Simulation summary

compound; space group; system; method; remark; result
USb; Fm-3m; neutral Sb interstitial, 32-atom cell; r²SCAN; -; "density of states within about 0.4 eV of the Fermi energy 1.260 states/eV per atom; spin polarization around the Fermi energy 75.83 %; net magnetic moment of the simulation cell (spin only) 43.47 Bohr magnetons; largest local spin magnetic moment μ_spin 2.584 Bohr magnetons"
AgBi₂SbTe₄; I4/mmm; -; HSE; doubtful: the cell and its end members may not have kept one structure; E_mix (ref. AgSb₃Te₄ and AgBi₃Te₄, both I4/mmm) 6.298 meV/atom
PtSSe; C2/m; sheet, 4 layers; r²SCAN; -; ionization potential 5.50 eV
Sc2HfIn3; P4/mmm; -; r2SCAN+rVV10; -; density of states within about 0.2 eV of the Fermi energy 0.861 states/eV per atom